Calculated properties

DD-PBE0 on r2SCAN geometries gives an added Mn atom in a-SiO2 (q = +1 e, averaged over the simulation cells) (remark: the same calculation in r2SCAN missed its lab check; a learned potential made the glass) a barrier to migrate 10 Å from its lowest site of 0.65 eV.